DFT results

r²SCAN+rVV10 gives P4/mbm Hf3Si2(100) on R3m KNO3(11-20) a shortest film–substrate distance of 1.80 Å and an interface dipole potential step ΔV of -0.13 eV. r²SCAN with HSE06 band edges predicts that crystalline MoZrC2/a-ZrO2, with 4.5 O/nm² at the interface (remark: a learned potential made the glass; doubtful) has a barrier height Φ_Bp of 3.937 eV. r²SCAN+rVV10 predicts that Ir(001) on ZrO2-ended BaZrO3(001) (cubic perovskite structure) has an equilibrium interfacial distance d_0 of 2.15 Å. r²SCAN+rVV10 gives a Co(0001) coating on CoSi2(111) an equilibrium interfacial distance d_0 of 1.91 Å.